Simulation summary

compound; space group; system; functional; remark; result; lab value
RuRh2Al3; P4/mmm, #123; -; MACE-MPA-0 (machine-learned potential); -; "second-order elastic constant C44 121.4 GPa; polycrystalline Poisson's ratio ν (Hill average) 0.243; polycrystalline longitudinal sound velocity 6.824 km s⁻¹; speed of sound (shear waves, polycrystal) 3.976 km s⁻¹; ΘD (elastic) 550.8 K"; -
xenon; P63/mmc, #194; -; rev-vdW-DF2; -; "second-order elastic constant C44 1.72 GPa; polycrystalline Poisson's ratio ν (Hill average) 0.247"; -
Fe6PtGe; P4/mmm; -; PET-OMat-S (machine-learned potential); -; "second-order elastic constant C44 91.03 GPa; polycrystalline Poisson's ratio ν (Hill average) 0.353; polycrystalline longitudinal sound velocity 4.444 km s⁻¹; speed of sound (shear waves, polycrystal) 2.119 km s⁻¹; ΘD (elastic) 306.1 K"; -
Sc4AgNi2Cd; R-3m, #166; -; PET-OMat-S (machine-learned potential); -; "second-order elastic constant C44 18.61 GPa; polycrystalline Poisson's ratio ν (Hill average) 0.382; polycrystalline longitudinal sound velocity 4.434 km s⁻¹; speed of sound (shear waves, polycrystal) 1.939 km s⁻¹; ΘD (elastic) 246.4 K"; -
CrOF2; P4/mmm, #123; -; MACE-MPA-0 (machine-learned potential); not the ground state; "second-order elastic constant C44 49.68 GPa; polycrystalline Poisson's ratio ν (Hill average) 0.164; polycrystalline longitudinal sound velocity 7.384 km s⁻¹; speed of sound (shear waves, polycrystal) 4.682 km s⁻¹; ΘD (elastic) 638.7 K"; -
Fe2AlSe2; I4/mmm, #139; -; PET-OMat-S (machine-learned potential); -; "second-order elastic constant C44 6.68 GPa; polycrystalline Poisson's ratio ν (Hill average) 0.340; polycrystalline longitudinal sound velocity 3.434 km s⁻¹; speed of sound (shear waves, polycrystal) 1.692 km s⁻¹; ΘD (elastic) 216.8 K"; -
Pb4SnSTe4; I4/mmm, #139; -; PET-OMAD-S (machine-learned potential); -; "second-order elastic constant C44 7.55 GPa; polycrystalline Poisson's ratio ν (Hill average) 0.294; polycrystalline longitudinal sound velocity 2.946 km s⁻¹; speed of sound (shear waves, polycrystal) 1.590 km s⁻¹; ΘD (elastic) 167.1 K"; -
TaFeAs; P-62m, #189; -; PET-OMat-S (machine-learned potential); -; "second-order elastic constant C44 86.40 GPa; polycrystalline Poisson's ratio ν (Hill average) 0.338; polycrystalline longitudinal sound velocity 4.944 km s⁻¹; speed of sound (shear waves, polycrystal) 2.448 km s⁻¹; ΘD (elastic) 338.9 K"; -
hexagonal diamond silicon; P63/mmc, #194; -; Tersoff (force field); -; "second-order elastic constant C44 45.39 GPa; polycrystalline Poisson's ratio ν (Hill average) 0.274; estimated Vickers hardness (empirical correlation) 7.847 GPa; polycrystalline longitudinal sound velocity 8.473 km s⁻¹; speed of sound (shear waves, polycrystal) 4.725 km s⁻¹; ΘD (elastic) 576.7 K"; "Si (Fd-3m): longitudinal speed of sound = 9101 m/s, transverse speed of sound = 5.34 km/s, Debye temperature = 640 K; Si (amorphous): Poisson's ratio = 0.22 (298 K); Si (cubic, Fd-3m): Knoop hardness = 1150 kgf/mm² (298 K)"
TiTaNiAl5; P4/mmm, #123; -; hybrid DFT (HSE06); doubtful; "second-order elastic constant C44 76.98 GPa; polycrystalline Poisson's ratio ν (Hill average) 0.271; polycrystalline longitudinal sound velocity 5.998 km s⁻¹; speed of sound (shear waves, polycrystal) 3.363 km s⁻¹; ΘD (elastic) 449.2 K"; -
MgSc2GeO6; R3, #146; at the lattice parameters of MgSc2HfO6; MACE-MPA-0 (machine-learned potential); -; "second-order elastic constant C44 59.18 GPa; polycrystalline Poisson's ratio ν (Hill average) 0.231; polycrystalline longitudinal sound velocity 7.020 km s⁻¹; speed of sound (shear waves, polycrystal) 4.153 km s⁻¹; ΘD (elastic) 600.5 K"; -
Sr2PdAl; R3m; -; DFT (LDA); -; second-order elastic constant C44 3.30 GPa; -
LaPt2Al2; P4/nmm, #129; -; SevenNet-0 (machine-learned potential); -; "second-order elastic constant C44 17.31 GPa; polycrystalline Poisson's ratio ν (Hill average) 0.439; polycrystalline longitudinal sound velocity 3.469 km s⁻¹; speed of sound (shear waves, polycrystal) 1.141 km s⁻¹; ΘD (elastic) 143.1 K"; -
Sc3SnO2; P63/mmc, #194; -; SevenNet-l3i5 (machine-learned potential); -; "second-order elastic constant C44 73.51 GPa; polycrystalline Poisson's ratio ν (Hill average) 0.290; polycrystalline longitudinal sound velocity 6.256 km s⁻¹; speed of sound (shear waves, polycrystal) 3.402 km s⁻¹; ΘD (elastic) 452.1 K"; -
Fe6CoNi3; P4mm, #99; -; SevenNet-l3i5 (machine-learned potential); -; "second-order elastic constant C44 128.9 GPa; polycrystalline Poisson's ratio ν (Hill average) 0.196; polycrystalline longitudinal sound velocity 4.759 km s⁻¹; speed of sound (shear waves, polycrystal) 2.926 km s⁻¹; ΘD (elastic) 427.0 K"; -
In3Al2As5; R-3m; -; PET-MAD-S 1.6 (machine-learned potential); -; "second-order elastic constant C44 37.98 GPa; polycrystalline Poisson's ratio ν (Hill average) 0.294; polycrystalline longitudinal sound velocity 4.373 km s⁻¹; speed of sound (shear waves, polycrystal) 2.361 km s⁻¹; ΘD (elastic) 284.3 K"; -
BAlPSb; P-4m2, #115; -; PET-OMAD-S (machine-learned potential); -; "second-order elastic constant C44 34.08 GPa; polycrystalline Poisson's ratio ν (Hill average) 0.322; estimated Vickers hardness (empirical correlation) 5.347 GPa; polycrystalline longitudinal sound velocity 5.675 km s⁻¹; speed of sound (shear waves, polycrystal) 2.908 km s⁻¹; ΘD (elastic) 364.1 K"; -
BaCdS2O8; R-3; -; MACE-MPA-0 (machine-learned potential); -; "second-order elastic constant C44 28.62 GPa; polycrystalline Poisson's ratio ν (Hill average) 0.282; polycrystalline longitudinal sound velocity 4.183 km s⁻¹; speed of sound (shear waves, polycrystal) 2.303 km s⁻¹; ΘD (elastic) 315.2 K"; -
SrAl2PtO6; R-3, #148; -; MACE-MPA-0 (machine-learned potential); -; "second-order elastic constant C44 23.72 GPa; polycrystalline Poisson's ratio ν (Hill average) 0.303; polycrystalline longitudinal sound velocity 5.795 km s⁻¹; speed of sound (shear waves, polycrystal) 3.081 km s⁻¹; ΘD (elastic) 432.3 K"; -
FePtPd2; P3m1, #156; -; EAM (force field); -; "second-order elastic constant C44 43.24 GPa; polycrystalline Poisson's ratio ν (Hill average) 0.377; polycrystalline longitudinal sound velocity 4.458 km s⁻¹; speed of sound (shear waves, polycrystal) 1.978 km s⁻¹; ΘD (elastic) 277.1 K"; -
Sc5Mn4Pd; P4/mmm; -; MACE-MPA-0 (machine-learned potential); -; "second-order elastic constant C44 45.64 GPa; polycrystalline Poisson's ratio ν (Hill average) 0.268; polycrystalline longitudinal sound velocity 4.577 km s⁻¹; speed of sound (shear waves, polycrystal) 2.577 km s⁻¹; ΘD (elastic) 328.3 K"; -
Ag2ScAlO4; R-3m, #166; -; SevenNet-l3i5 (machine-learned potential); -; "second-order elastic constant C44 13.76 GPa; polycrystalline Poisson's ratio ν (Hill average) 0.365"; -
Rb2NaTa3O9; P-3m1; on the lattice of K2NaTa3O9; MACE-MPA-0 (machine-learned potential); -; "second-order elastic constant C44 136.1 GPa; polycrystalline Poisson's ratio ν (Hill average) 0.250; polycrystalline longitudinal sound velocity 6.865 km s⁻¹; speed of sound (shear waves, polycrystal) 3.963 km s⁻¹; ΘD (elastic) 558.0 K"; -
RhNi3Cu4; I4/mmm, #139; -; DFT (r2SCAN); doubtful; "second-order elastic constant C44 107.4 GPa; polycrystalline Poisson's ratio ν (Hill average) 0.361; polycrystalline longitudinal sound velocity 5.297 km s⁻¹; speed of sound (shear waves, polycrystal) 2.469 km s⁻¹; ΘD (elastic) 367.6 K"; -
Mn2Ru4SiGe; P4/mmm, #123; -; SevenNet-0 (machine-learned potential); -; "second-order elastic constant C44 51.02 GPa; polycrystalline Poisson's ratio ν (Hill average) 0.412; polycrystalline longitudinal sound velocity 5.666 km s⁻¹; speed of sound (shear waves, polycrystal) 2.194 km s⁻¹; ΘD (elastic) 312.9 K"; -
TaCu8; I4/mmm; -; SevenNet-0 (machine-learned potential); -; "second-order elastic constant C44 50.27 GPa; polycrystalline Poisson's ratio ν (Hill average) 0.383; polycrystalline longitudinal sound velocity 4.172 km s⁻¹; speed of sound (shear waves, polycrystal) 1.816 km s⁻¹; ΘD (elastic) 262.9 K"; -
Cd7HgS6Se2; P3m1, #156; -; Stillinger-Weber (force field); -; "second-order elastic constant C44 33.21 GPa; polycrystalline Poisson's ratio ν (Hill average) 0.245; polycrystalline longitudinal sound velocity 4.451 km s⁻¹; speed of sound (shear waves, polycrystal) 2.586 km s⁻¹; ΘD (elastic) 289.9 K"; -
CSi4; I41/amd; -; PET-MAD-S 1.6 (machine-learned potential); -; "second-order elastic constant C44 88.62 GPa; polycrystalline Poisson's ratio ν (Hill average) 0.254; estimated Vickers hardness (empirical correlation) 10.44 GPa; polycrystalline longitudinal sound velocity 8.903 km s⁻¹; speed of sound (shear waves, polycrystal) 5.115 km s⁻¹; ΘD (elastic) 676.4 K"; -
Mg3Pb4S3Se4; R3m, #160; -; PET-OMAD-S (machine-learned potential); -; "second-order elastic constant C44 42.42 GPa; polycrystalline Poisson's ratio ν (Hill average) 0.278; polycrystalline longitudinal sound velocity 3.817 km s⁻¹; speed of sound (shear waves, polycrystal) 2.115 km s⁻¹; ΘD (elastic) 244.9 K"; -
HfZr3SnO10; R3m, #160; -; SevenNet-0 (machine-learned potential); -; "second-order elastic constant C44 138.3 GPa; polycrystalline Poisson's ratio ν (Hill average) 0.323; polycrystalline longitudinal sound velocity 6.934 km s⁻¹; speed of sound (shear waves, polycrystal) 3.548 km s⁻¹; ΘD (elastic) 526.7 K"; -
HfPdGa; P-62m, #189; -; hybrid DFT (HSE06); -; "second-order elastic constant C44 96.71 GPa; polycrystalline Poisson's ratio ν (Hill average) 0.286; polycrystalline longitudinal sound velocity 4.761 km s⁻¹; speed of sound (shear waves, polycrystal) 2.604 km s⁻¹; ΘD (elastic) 335.1 K"; -
NbCu3; Fm-3m, #225; -; PET-MAD-S 1.6 (machine-learned potential); -; "second-order elastic constant C44 77.65 GPa; polycrystalline Poisson's ratio ν (Hill average) 0.380"; -